{"compound": "4H-BaRhO3", "space_group": "P63/mmc", "method": "r2SCAN meta-GGA", "real dielectric function ε1(633 nm)": 6.2, "imaginary dielectric function ε2(633 nm)": 2.5}